According to r2SCAN, Dy₃NiAlS₇ [P6₃, hexagonal] has a heat of formation of -1.9 eV per atom.

At the r2SCAN level, TaRhSi [Pnma, orthorhombic] shows a heat of formation of -0.9 eV per atom.

According to r2SCAN, Li₂HfAsP [P3m1, trigonal] has a heat of formation of -1.0 eV per atom.

At the r2SCAN level, Ti3AsSe3 [P63/m] shows a heat of formation of -1.3 eV per atom.

According to r²SCAN+rVV10, Cs₂ThCl₈ [C2/m, monoclinic] has a heat of formation of -2.1 eV per atom.

At the r2SCAN level, NpIn₇ [Fm3̄m, cubic] shows a heat of formation of -0.2 eV per atom.

According to r2SCAN, LaY₂Ni₉ [R3̄m, rhombohedral] has a heat of formation of -0.3 eV per atom.

According to r2SCAN, BaCaZn₂Ge₂ [P3̄m1, trigonal] has a heat of formation of -0.6 eV per atom.

At the r2SCAN level, PtSO4 [P42/m] shows a heat of formation of -1.0 eV per atom.

According to r2SCAN, YScP₂ [P4/mmm, tetragonal] has a heat of formation of -1.7 eV per atom.

According to r²SCAN+U, Li₅Cr₂O₈ [P1̄, triclinic] has a heat of formation of -2.1 eV per atom.

At the r²SCAN+rVV10 level, Ba₂ErInS₅ [Cmc2₁, orthorhombic] shows a heat of formation of -2.1 eV per atom.